DFT results

SevenNet-l3i5 (machine-learned potential) run on 10H-ZnS (P63mc), -0.8% biaxial strain in the (0001) plane finished: E_strained − E_unstrained = 1.137 meV per atom, average in-plane stress (σ_xx + σ_yy)/2 (tensile > 0) = -1.139 GPa
PBEsol run on Sc₂InN₃ (I4/mmm), at p = 10 GPa finished: frequency of the lowest Γ-point optical mode (negative values denote imaginary frequencies) = 137.5 1/cm, average lattice thermal conductivity at 300 K = 24.04 W/m-K, in-plane (⊥ c) lattice thermal conductivity at 300 K = 27.66 W/m-K, mean phonon thermal conductivity κ_ph at 300 K, excluding phonon-isotope scattering = 24.07 W/m-K
r2SCAN+rVV10 run on CaMgRb₂I₆ (Pm) finished: electron effective mass = 0.45 m_0
BEEF-vdW run on La₂AlSi (Amm2) finished: calculated band-gap energy = 0.00 eV
SCAN+rVV10 run on ordered KSn₀.₅Ge₀.₅Br₃ (R3), fixed Ag₂SnGeBr₆ cell finished: calculated band-gap energy = 0.45 eV
PBEsol run on Pb₃Si₅ (Cm) finished: θ_D from elastic constants = 247.8 K
PBEsol run on LiLaScCd (F-43m) finished: electronic density of states near the Fermi level (within about 0.2 eV) = 1.469 states/eV per atom, mean Fermi velocity ⟨v_F⟩ = 2.102 10⁵ m/s, Hill-averaged shear modulus G_H = 16.36 GPa, Young's modulus (Voigt–Reuss–Hill average) = 43.88 GPa, C11 = 55.36 GPa, C12 = 41.46 GPa
PBEsol run on K₂InBiI₆ (R3̄) finished: electron effective mass = 0.23 m_0
r2SCAN run on ordered Hf₀.₅Ti₀.₅Zn (P4mm) finished: electronic density of states near the Fermi level (within about 0.2 eV) = 0.745 states/eV per atom, mean Fermi velocity ⟨v_F⟩ = 3.114 10⁵ m/s
r2SCAN run on Mo₂Pd₅Ir (Amm2), +2.25% [100]/[001] shear strain finished: electronic density of states near the Fermi level (within about 0.2 eV) = 0.725 states/eV per atom, E_strained − E_unstrained = 1.727 meV per atom, shear stress = 1.677 GPa
PBEsol run on Be2Zn3S2Se3 (R3m) finished: calculated direct band gap = 1.927 eV
HSE06 run on MnCo₄Ga₃ (R3̄m) (remark: doubtful: the run may have ended in a false, metastable or unconverged electronic or spin state) finished: magnetic moment = 1.33 μB/atom
r2SCAN run on LaInSi₂ (P3̄m1), under biaxial strain of -4.5% in the (112̄0) plane, other dimensions fixed finished: calculated band-gap energy = 0.00 eV
SG4 run on CdSnSb2 (I-42d), +2.4% biaxial strain in the (100) plane (remark: doubtful: differences from other cells or methods may come from unequal k-meshes, smearings or other settings) finished: frequency of the lowest Γ-point optical mode (negative values denote imaginary frequencies) = 29.43 1/cm
LDA run on ordered In₀.₅Ga₀.₂₅Al₀.₂₅P (P4̄m2) finished: atomic volume = 22.1 A^3/atom
BEEF-vdW run on ScNb₂Al (P4/mmm) finished: formation enthalpy = -0.15 eV/atom
LDA run on trigonal GeSb₄Te₇, under uniaxial strain of +0.8% in the [11̄00] direction finished: E_strained − E_unstrained = 0.357 meV per atom, axial stress under uniaxial loading (tensile positive) = 0.492 GPa
HSE06 run on Hf₃ZrC (Pm3̄m) finished: bulk elastic modulus = 138 GPa
WC run on TaMoSi₂As₂ (P4mm) finished: electronic density of states near the Fermi level (within about 0.2 eV) = 0.398 states/eV per atom
LDA run on BaMg₂Sb₂ (I4/mmm) finished: calculated band-gap energy = 0.39 eV
HSE06 run on LaYGaSn (Amm2) finished: electronic density of states near the Fermi level (within about 0.2 eV) = 0.652 states/eV per atom, mean Fermi velocity ⟨v_F⟩ = 3.402 10⁵ m/s, Hill-averaged shear modulus G_H = 41.54 GPa, Young's modulus (Voigt–Reuss–Hill average) = 102.3 GPa, VRH Poisson's ratio = 0.232, aggregate compressional wave velocity V_P = 4.395 km s⁻¹
HSE06 run on Ta₂NiAu (P4mm) finished: electronic density of states near the Fermi level (within about 0.2 eV) = 0.383 states/eV per atom, mean Fermi velocity ⟨v_F⟩ = 4.038 10⁵ m/s
SevenNet-0 (machine-learned potential) run on W2VSi2 (P4/mbm) finished: Hill-averaged shear modulus G_H = 43.90 GPa, Young's modulus (Voigt–Reuss–Hill average) = 122.0 GPa, C11 = 227.7 GPa, C12 = 144.3 GPa, C13 = 175.5 GPa, C33 = 210.3 GPa
rVV10 run on Ga₃Al₃Te₂SeS₃ (P31m) finished: electron effective mass = 0.18 m_0